Formula; Symmetry; System; Functional; Result
La3NiZn3; Cmcm; -; DFT-r2SCAN; "ρ 6.77 g cm⁻³; signed distance to the hull of all other phases (positive above) 33 meV/atom; cohesive energy 3.29 eV per atom; DOS at E_F 0.75 per eV per atom"
chalcopyrite AgAlTe2; -; NM calculation; r²SCAN+rVV10; "ρ 5.36 g cm⁻³; cohesive energy 3.38 eV per atom"
MnV15Si8O56; R3; -; DFT-r2SCAN; "ρ 3.00 g cm⁻³; signed distance to the hull of all other phases (positive above) 78 meV/atom; cohesive energy 5.90 eV per atom"
Y5Sb4Se; Immm; -; r²SCAN+rVV10; "ρ 5.91 g cm⁻³; signed distance to the hull of all other phases (positive above) 4 meV/atom; cohesive energy 5.11 eV per atom; DOS at E_F 0.22 per eV per atom"
Mg7NbBe8Si16P32; I-4; -; DFT-r2SCAN; "ρ 2.46 g cm⁻³; signed distance to the hull of all other phases (positive above) 99 meV/atom; cohesive energy 4.02 eV per atom"
TlAl15As16S48; Cm; -; optB86b-vdW; "ρ 3.21 g cm⁻³; signed distance to the hull of all other phases (positive above) 57 meV/atom"
La2C2F; C2/m; -; DFT-r2SCAN; "ρ 6.04 g cm⁻³; signed distance to the hull of all other phases (positive above) 11 meV/atom; cohesive energy 6.24 eV per atom; DOS at E_F 0.34 per eV per atom"
YZrSn; I4/mmm; -; DFT-PBEsol; "ρ 6.62 g cm⁻³; signed distance to the hull of all other phases (positive above) 19 meV/atom; DOS at E_F 1.27 per eV per atom"
ordered Hg0.25Cd0.75Se; P-4m2; -; r²SCAN+rVV10; "ρ 6.21 g cm⁻³; signed distance to the hull of all other phases (positive above) 9 meV/atom; cohesive energy 2.53 eV per atom"
Nb2MoO8; P1; -; DFT-r2SCAN; "ρ 4.39 g cm⁻³; signed distance to the hull of all other phases (positive above) 14 meV/atom; cohesive energy 6.33 eV per atom"
Sc2HfS4; Cmmm; -; DFT-r2SCAN; "ρ 4.77 g cm⁻³; signed distance to the hull of all other phases (positive above) 10 meV/atom; cohesive energy 5.80 eV per atom; DOS at E_F 0.41 per eV per atom"
CaZn2Si2; I4/mmm; -; r²SCAN+rVV10; "ρ 4.26 g cm⁻³; signed distance to the hull of all other phases (positive above) 7 meV/atom; cohesive energy 3.39 eV per atom; DOS at E_F 0.15 per eV per atom"